Simulation summary

## triclinic K3AlAs2 (P-1), small electron polaron
r2SCAN+rVV10 results
remark: no self-trapped carrier was found
energy gain upon self-trapping: 0.00 eV

## C6H5Cl2NaO4S (P21/c), self-trapped electron
r2SCAN+rVV10 results
energy gain upon self-trapping: 0.39 eV
depth of the level below the bottom of the conduction band: 0.94 eV
lattice distortion energy: 0.55 eV
activation energy for hopping: 0.09 eV

## tetragonal BaSrAg2Te2F2 (P4mm), small electron polaron
DFT-r2SCAN results
remark: no self-trapped carrier was found
energy gain upon self-trapping: 0.00 eV

## GaAl3N4 (Pm), self-trapped electron
DFT-r2SCAN results
remark: no self-trapped carrier was found
energy gain upon self-trapping: 0.00 eV

## AgI3O8 (Pnc2), self-trapped hole
DFT-r2SCAN results
energy gain upon self-trapping: 0.65 eV
level position above the VBM: 1.34 eV
lattice distortion energy: 0.69 eV

## orthorhombic IrPTe (Pbca), self-localized hole
DFT-r2SCAN results
remark: no self-trapped carrier was found
energy gain upon self-trapping: 0.00 eV

## monoclinic Cs2RbGe2Br7 (C2/m), small electron polaron
r2SCAN+rVV10 results
remark: no self-trapped carrier was found
energy gain upon self-trapping: 0.00 eV

## BaIn2Se4 (Fddd), self-trapped electron
r2SCAN+rVV10 results
remark: no self-trapped carrier was found
energy gain upon self-trapping: 0.00 eV

## Cu2ScGaO4 (P-3m1), self-trapped electron
DFT-r2SCAN results
remark: no self-trapped carrier was found
energy gain upon self-trapping: 0.00 eV

## tetragonal AgMg2InTe4 (I-42m), small electron polaron
r2SCAN+rVV10 results
remark: no self-trapped carrier was found
energy gain upon self-trapping: 0.00 eV

## monoclinic Ag2CdSiSe2S2 (C2), self-localized hole
DFT-r2SCAN results
remark: no self-trapped carrier was found
energy gain upon self-trapping: 0.00 eV

## trigonal Mg3Sb2, small electron polaron
r2SCAN+rVV10 results
remark: no self-trapped carrier was found
energy gain upon self-trapping: 0.00 eV